Simulation summary

PW91 predicts that Al2AsSb (R3m) has an electron effective mass of 0.11 m₀.

rVV10 gives orthorhombic ordered W0.25Mo0.75Se0.5Te1.5 (Imm2) (remark: doubtful) an electron effective mass of 0.79 m₀.